crystal  space group  functional  V/N [Å³ per atom]
orthorhombic Rb2NpO4(O2)  #71  DFT (r2SCAN)  19.3
MnCo2Zn  Imm2  DFT (r2SCAN)  12.2
tetragonal Pd9GaSb2  #123  DFT (r2SCAN)  15.7
orthorhombic Cs2CdGe  #63  DFT (r2SCAN)  41.6